Calculated properties

Crystal	Symmetry	Functional	Result
BaInNaSb₂	I-4m2	r2SCAN+rVV10	V/N 32 Å³ per atom
CuNpOP	P4/nmm	DFT-r2SCAN	ΔE_f -1.9 eV per atom
BK₃O₃	Cmcm	DFT-PBE	net magnetization 0.0 Bohr magnetons per atom
F₆FeV	P4/mmm	r2SCAN+U	net magnetization 0.0 Bohr magnetons per atom
MoP₄ (molybdenum tetraphosphide)	C2/c	DFT-r2SCAN	V/N 16 Å³ per atom
LiBO2	P41212	DD-r2SCANH	E_g^dir − E_g (DD-r2SCANH) 0.00 eV
Al₄Li₈Te	R-3m	DFT-PBE	net magnetization 0.0 Bohr magnetons per atom
LiTlTe	P4/nmm	DFT-HSE06	theoretical direct band gap 1.97 eV